formula	space group	functional	nearest neighbours (Te–O) [Å]	nearest neighbours (Ag–O) [Å]
AgTeO4	No. 66	r2SCAN meta-GGA	1.91	2.16